With RPBE, we obtain for an adatom of silicon on the CrB-type CaSi(001) surface terminated by both Ca and Si atoms (ideal bulk-truncated surface) (remark: the same calculation in r2SCAN missed its lab check on pure metals' adatoms; this ideal face wouldn't be stable in equilibrium) a migration barrier along [100] of 1.38 eV. Calculations on a Nb_{Zn} center in wurtzite ZnO (charge +3, atom: Zn with 3 O at 1.90 Å, 5.4 Å from the defect) with r2SCAN meta-GGA yield a QTAIM atomic charge of Zn in the ground state of 1.23 e and a shift in the QTAIM atomic charge of Zn from its value in the defect-free crystal of -0.04 e. Calculations on adsorbed SiF3I on Si-terminated tetragonal WSi2(112) with RPBE//rev-vdW-DF2 (remark: the same calculation in rev-vdW-DF2 missed its lab check) yield an E_ads (negative if bound) of 0.16 eV and a ΔE_form (ref. HF(g), SiH4(g), HI(g), H2(g)) of -3.83 eV. Calculations on the reaction Hf(CH3)2* + Cl* + CH4(g) → Hf(CH3)3* + HCl(g) at a top Hf atom (originally bonded to 4 O and 3 Cl) on chlorinated monoclinic HfO2(-111), with 9.2 Cl per nm² (1.31 nm² cell) with ωB97M-V//r2SCAN+rVV10 (remark: not checked against measurements; includes the strain of a crowded layer; may include a rearrangement of the surface) yield a reaction energy of ligand uptake of 2.35 eV. With scalar-relativistic Hartree-Fock, we obtain for a free pair of neutral zirconium and ruthenium atoms (lowest electronic state found, head-on collision, vs. center-of-mass energy) (remark: not checked against measurements) an apsis of the collision at 1 eV of 1.953 Å, an apsis of the collision at 3 eV of 1.747 Å, an apsis of the collision at 10 eV of 1.536 Å, an apsis of the collision at 30 eV of 1.346 Å, an apsis of the collision at 100 eV of 1.118 Å and an apsis of the collision at 300 eV of 0.905 Å. With transition-state theory on r2SCAN+rVV10, we obtain for the reaction [C8H17S]* + MoO2Cl2 → Cl* + [C8H17S]MoO2Cl at a full inhibitor layer of 1-octanethiol (bound by OctSH + OH* → C8H17S* + H2O; 4.5 per nm²) on amorphous Al2O3 with 7.2 OH per nm² (1.11 nm² cell, gas at 10 Pa) (remark: not checked against measurements; from a constrained structure, not a true saddle; one patch of a glass that a learned potential made; the slab has a lower form; the top may be a constrained point on the way into the layer; with estimated vibrations) a log10 of the net turnover frequency in s⁻¹ at 250 °C, neglecting competing reactions of -1.2, a log10 of the net turnover frequency in s⁻¹ at 400 °C, neglecting competing reactions of -1.1 and a log10 of the net turnover frequency in s⁻¹ at 550 °C, neglecting competing reactions of -0.9. Calculations on a Be_{In} center in InAl7N8 (indium aluminum nitride) (space group Cm) (ordered alloy, μ(Be) = -1.89 eV, μ(In) = 0 eV, with μ = 0 for each pure element) with r2SCAN with HSE06 band edges (remark: not checked against measurements) yield a defect formation energy at the valence band maximum (q = +3) of 1.73 eV, a defect formation energy at the valence band maximum (q = +2) of 1.70 eV, a defect formation energy at the valence band maximum (q = +1) of 2.09 eV, a defect formation energy at the valence band maximum (q = -1) of 2.59 eV and a defect formation energy E^f for a mid-gap Fermi level of 0.33 eV. Calculations on perovskite-type SrTiO3 in which calcium replaces 4 of the strontium atoms in 8 formula units ((001)-oriented film, +2% biaxial epitaxial strain, one SQS supercell, Pm symmetry, apc ≤ bpc) with DFT (PBEsol) (remark: not checked against measurements; the perovskite cell's tilts and polarity may come from its cation order; for one orientation of the dopants; omits the quantum motion that keeps real SrTiO3 non-polar; includes local shifts around the defects) yield a mean polar off-centring of titanium along the a axis of 0.179 Å, an average polar shift of Ti in the b direction of 0.113 Å and an average Ti polar off-centering along c of 0.000 Å. With harmonic transition-state theory on r2SCAN+rVV10//rev-vdW-DF2, we obtain for TiBr2* → TiBr* + Br* on C49 TiSi2(021) (Si-terminated, a < c < b setting) (remark: the same calculation in rev-vdW-DF2 missed its lab check on barriers) a log10 k_fwd (s⁻¹) at 200 °C of 10.4, a log10 k_fwd (s⁻¹) at 300 °C of 10.8, a log10 k_fwd (s⁻¹) at 400 °C of 11.0 and a log10 kb (s⁻¹ per site, unit coverages) at 300 °C of 7.9. Calculations on NH2 on the (101) face of fluorinated anatase TiO2 with 5.2 terminal F and 5.2 bridging F per nm² (adsorbed as the whole molecule, 0.86 per square nanometre) with HSE06-D3//r2SCAN+rVV10 (remark: not checked against measurements) yield an adsorption energy E_ads (negative = exothermic) of -0.40 eV. Calculations on the initial uptake of HfCl4 after the inhibitor acetic acid (100 Pa; a layer with a one-molecule gap in each cell wherever it stays) on pristine W(110) compared with an amorphous Si3N4 surface carrying 4.3 NH2 and 4.3 NH groups per nm² (P_prec = 10 Pa) with transition-state theory on r2SCAN+rVV10 (no better than guessing on published processes) (remark: this method missed its lab check on sticking probabilities; first steps on ideal surfaces, not a film's selectivity; one patch of a glass that a learned potential made; the limits are for a further step that takes 1 s or no time; the slab has a lower form; this approach missed its lab check on selectivity; uptake on Si3N4 may be too high; uptake on W(110) may be too low) yield a log10 uptake-rate ratio, W(110) over Si3N4, at 150 °C (lower bound) of -23.2, a log10 uptake-rate ratio, W(110) over Si3N4, at 250 °C (lower bound) of -22.2, a log10 uptake-rate ratio, W(110) over Si3N4, at 350 °C (lower bound) of -21.3, an upper bound of log_10(r_W(110)/r_Si3N4), r = uptake rate, at 150 °C of -13.7, an upper bound of log_10(r_W(110)/r_Si3N4), r = uptake rate, at 250 °C of -12.1 and an upper bound of log_10(r_W(110)/r_Si3N4), r = uptake rate, at 350 °C of -10.8. With PBEsol + dilute-defect thermodynamics, we obtain for the Cu-Al compound Cu2Al3 (space group P-3m1) (Cu-rich by 0.2 at.%) (remark: the same calculation in r2SCAN missed its lab check on diffusion in compounds) a Q_eff(V_Al, ⟂ c, 300 °C) = E_f + Em of 1.15 eV, an in-plane (basal) effective diffusion activation energy for interstitial Al at 300 °C, sum of formation and migration energies of 1.87 eV and an in-plane (basal) effective diffusion activation energy for interstitial Cu at 300 °C, sum of formation and migration energies of 1.50 eV. With PBEsol + Boltzmann transport with a constant mean free path, we obtain for Hf5ZnSb3 (hafnium zinc antimonide) (space group P6_3/mcm) (geometry optimized at the r²SCAN level) (remark: the same calculation in r2SCAN missed its lab check) a nH(295 K) from the magnitude of the mean Hall coefficient of 4.10 ×10²² cm⁻³ and a Hall mobility per nm of mean free path at 295 K of 0.620 cm²/(V s). With detailed balance with unit sticking on r2SCAN+rVV10//rev-vdW-DF2, we obtain for CH3F adsorbed on Ru(0001) (remark: the same calculation in rev-vdW-DF2 missed its lab check on binding energies) a log₁₀ of the desorption rate coefficient in s⁻¹ at 200 °C of 10.6, a log₁₀ of the desorption rate coefficient in s⁻¹ at 300 °C of 11.2 and a log₁₀ of the desorption rate coefficient in s⁻¹ at 400 °C of 11.5. Calculations on the gas-phase reaction Zn(acac)2 → Zn(acac) + acac (acac: acetylacetonato) with r2SCAN-D4//PBE0-D3(BJ) (remark: not checked against measurements) yield a bond dissociation energy at 298 K (as an enthalpy) of 407.1 kJ mol⁻¹. Calculations on a nearest-neighbor V_{Si}–H_{i} pair in zinc-blende SiGe (an ordered alloy, charge 0, spin 1/2, about Cs symmetry, nucleus: Si with 4 Ge at 2.40 to 2.41 Å, 2.4 Å from the atom with the most spin, mean of 2 alike) with DD-PBE0 on HSE06 geometries yield an atomic spin population (Voronoi partitioning) of 0.042 electrons. Calculations on a C atom (in C6H15O3Si; bonded to 2 H, O and C; C-O 1.44 Å, C-C 1.52 Å) of the adsorbed product of the step O-H* + Si(OEt)4 → O-Si(OEt)3* + EtOH on OH-terminated amorphous InGaZnO4 (6.9 OH nm⁻²) (surface coverage 0.86 nm⁻²) with HSE06 ΔSCF on r2SCAN+rVV10 geometries (remark: its lab check passed, but had no case like this; one small patch, and a learned potential made the glass; the surface is metastable, as it has a lower form; the product may have lower forms) yield a C 1s core-level binding energy (CLBE, from the surface's pre-adsorption vacuum level, aligned to one measured peak) of 291.17 eV. Calculations on wurtzite Al0.67Sc0.33N doped with 16.7% B on the cation sites (film orientation (0001), -2% biaxial strain, Al24Sc16B8N48 simulation cell, one quasi-random structure) with DFT (PBEsol) (remark: the same calculation in r2SCAN+rVV10 missed its lab check) yield an optical dielectric constant normal to the c-axis of 5.81 and a high-frequency dielectric constant parallel to the c axis of 5.92. Calculations on the electron-induced loss of a singly charged hydrogen cation from gas-phase BH3(NH3) leaving neutral BH2(NH3) and 2 free electrons with CCSD(T)//ωB97X-D3(BJ) (remark: not checked against measurements) yield a minimum energy thermochemically required for the reaction at 0 K of 17.93 eV. With HSE06 hybrid DFT, we obtain for a La_{Zr} center in monoclinic ZrO2 (space group P2_1/c) (charge +1, spin 1, about C1 symmetry, nucleus: Zr with 7 O at 2.03 to 2.45 Å, 2.06 Å from the atom with the most spin) (remark: a lower, rearranged state exists; the isotropic part is numerically unsure by about 3 MHz; the isotropic part lacks core polarization) a ⁹¹Zr principal hyperfine coupling constant of smallest magnitude of 6.40 MHz, an A(⁹¹Zr) principal value (middle in magnitude) of 7.24 MHz and a ⁹¹Zr hyperfine interaction tensor eigenvalue of greatest magnitude of 8.14 MHz. With LAK on r2SCAN geometries, we obtain for a Ga atom (neighbours O at 1.89, 1.90, 1.91, 1.95 and 1.99 Å; nearest metal Ga at 2.85 Å; 4.05 Å from the defect) at an O vacancy (charge +1; the missing O was bonded to 3 Ga; nearest metals Ga at 1.7 Å, Ga at 1.7 Å, Ga at 2.5 Å, Ga at 3.1 Å and Ga at 3.1 Å) in amorphous Ga2O3 (remark: not checked against measurements; a learned potential made the glass; the isotropic part lacks core polarization; this form is never the stable one in HSE06) a ⁶⁹Ga Fermi-contact hyperfine constant of 48.5 MHz, a principal ⁶⁹Ga hyperfine coupling constant of smallest magnitude of 46.3 MHz, a principal ⁶⁹Ga HFCC (middle in magnitude) of 46.6 MHz and a ⁶⁹Ga hyperfine coupling Azz (largest-magnitude principal value) of 52.5 MHz. With r2SCAN+rVV10, we obtain for a C atom (bonded to 3 H and Si; one of 3 alike) of intact adsorbed SiMe3(OEt) on bare Mo(110) (coverage 0.89 per nm²) an interatomic distance between bonded C and H atoms of 1.09 Å, an interatomic distance between bonded C and Si atoms of 1.87 Å and a height above the topmost non-hydrogen atom of the adsorbate-free surface of 5.2 Å. Calculations on a free pair of neutral magnesium and cesium atoms (lowest-energy state found, classical scattering from the repulsive branch, as a function of c.m. collision energy) with scalar-relativistic r2SCAN (remark: not checked against measurements) yield a momentum transfer cross-section σmt at a collision energy of 100 eV of 4.35 Å², a momentum transfer cross-section σmt at a collision energy of 300 eV of 2.40 Å², a momentum transfer cross-section σmt at a collision energy of 1000 eV of 1.19 Å² and a momentum transfer cross-section σmt at a collision energy of 3000 eV of 0.557 Å². Calculations on interstitial B at the coincidence interface of Al3Sc(111) with Ti(0001) (one solute atom per 0.87 nm², matched at 1:4 surface cells, rotated by 0°, Ti strained by -1.6% and -1.6%) with r2SCAN meta-GGA (remark: this method missed its lab check; an idealized interface, with no sites tried inside the Ti; a lower, rearranged form isn't counted; the conductor would break within itself first) yield a Rice-Wang strengthening energy per solute atom (positive = strengthening, negative = embrittling), solute remaining on the Ti surface of -0.61 eV and a change in ideal work of separation per area, solute remaining on the Ti surface of -0.11 J m-2.